Computed values

## β-Si3N4(10-10) with NH2 and NH coverages of 4.5 and 4.5 nm⁻², etch step (*N)2SiF2 + HCl(g) → (*N)SiClF2 + *NH (HCl breaking the Si-N back bond; once the site has reacted with 1 HF), in-plane cell area of 1.32 nm²
transition-state theory on r2SCAN+rVV10 results
remark: this method missed its lab check on barriers; a higher saddle may lie on the way; a proton is already shared or passed in the adsorbed state; the saddle covers only a later part of the step
log10 of the forward rate constant (s⁻¹) at 25 °C, starting from the adsorbed reactant: -27.5
log10 of the forward rate constant (s⁻¹) at 250 °C, starting from the adsorbed reactant: -10.4
log10 of the forward rate constant (s⁻¹) at 600 °C, starting from the adsorbed reactant: -1.3

## α-cristobalite SiO2(101) with a single-silanol density of 4.9 nm⁻², reaction La-O-H* + LaCp3 → La-O-La(C5H5)2* + CpH (next cycle's ligand exchange; following O-H* + LaCp3 → O-La(C5H5)2* + CpH and then O-La(C5H5)2* + H2O → O-La(C5H5)(OH)* + CpH and then O-La(C5H5)(OH)* + H2O → O-La(OH)2* + CpH; the grafted La is bonded to two O and two OH of the surface), simulation cell of area 1.63 nm²
transition-state theory on RPBE//r2SCAN+rVV10 results
remark: r2SCAN+rVV10 missed its lab check on barriers; a higher saddle may lie on the way; the reference surface relaxed to a lower form; the starting fragment isn't quite the equation's
log_10 k(100 °C) for barrier crossing by the adsorbed reactant (k in s⁻¹): -0.4
log_10 k(200 °C) for barrier crossing by the adsorbed reactant (k in s⁻¹): 2.5
log_10 k(300 °C) for barrier crossing by the adsorbed reactant (k in s⁻¹): 4.3
log_10 k(400 °C) for barrier crossing by the adsorbed reactant (k in s⁻¹): 5.6

## otherwise passivated Si(001)-(2×1):Cl surface, reaction B(CH3)3(g) → B(CH3)2* + CH3* (dissociative adsorption) at the two atoms of one dimer (bare Si and bare Si), simulation cell of area 2.36 nm²
transition-state theory on r2SCAN+rVV10 results
remark: this method missed its lab check on barriers
log_10 k(800 °C) for barrier crossing by the adsorbed reactant (k in s⁻¹): 10.2
log_10 k(1000 °C) for barrier crossing by the adsorbed reactant (k in s⁻¹): 10.3